Computed values

Ti<sub>2</sub>CuAl in P4/mmm, +0.5% biaxial strain in the (001) plane by EAM (force field) -> strain energy E<sub>s</sub> 0.093 meV atom⁻¹, average of the two in-plane principal stresses (tension taken as positive) 0.182 GPa
rutile magnesium difluoride in P4<sub>2</sub>/mnm by r2SCAN -> elastic stiffness constant C<sub>33</sub> 215.0 GPa, elastic stiffness constant C<sub>44</sub> 58.81 GPa, ν<sub>H</sub> 0.278, polycrystalline longitudinal elastic wave velocity v<sub>l</sub> 7.594 km s⁻¹, transverse sound velocity v<sub>t</sub> of the polycrystalline aggregate 4.209 km s⁻¹, Debye temperature (elastic) 632.9 K [experiment: C33 199 GPa (tetragonal, single crystal, 298 K), C44 56.5 GPa (single crystal), Poisson's ratio 0.27, longitudinal speed of sound 7.4 km/s (rutile, polycrystal), transverse speed of sound 4.14 km/s (rutile, polycrystal), Debye temperature 535 K (tetragonal, single crystal)]